Simulation summary

Q: What does DFT-r2SCAN give for In2Ga3AlP6 (No. 156)?
A: The mass per unit volume is 4.085 g/cc, the mean nearest-neighbor separation is 2.394 Å, the lattice constant a is 3.949 Å, the c is 19.61 Å and the average P-site bond length (4 nearest neighbors) is 2.431 Å.